Q: What does LDA give for a (010) slab of Ti-In compound Ti4In (Immm, orthorhombic) (3.9 Å film)?
A: The E_vac − EF is 3.32 eV.

Q: What does PET-MAD-S 1.6 (machine-learned potential) give for a (11-20) slab of potassium scandium selenide (KScSe2) (R3m, rhombohedral) (5.9 Å film)?
A: The γ_surf is 0.63 J m-2.

Q: What does HSE06 give for a (110) slab of Nb-Mo compound Nb5Mo (P4/mmm, tetragonal) (4.6 Å film)?
A: The E_vac − EF is 4.46 eV.

Task: estimate the optPBE-vdW result for lead substituting for tin (PbSn) in SnGe2As4 (P-42m, tetragonal) (1 in 4) (remark: doubtful: it includes the strain energy of another functional's geometry).
Answer: substitution energy 0.57 eV